Q: What does r2SCAN meta-GGA give for neutral V<sub>W</sub> in ferberite (iron tungstate) (P2/c) (at the W-rich extreme)?
A: The defect formation energy is 4.86 eV.